ordered ZnSe0.5Te0.5 (space group I-42d, #122), (1 1 0) slab, d_slab = 18.6 Å / SOGGA (remark: doubtful: it includes the strain energy of another functional's geometry) / surface energy per unit area: 0.38 J m-2
BaAuSbTe3 (space group P21/m, #11), (0 1 0) slab, d_slab = 4.4 Å / vdW-DF2 (remark: doubtful: it includes the strain energy of another functional's geometry) / surface energy per unit area: 0.27 J m-2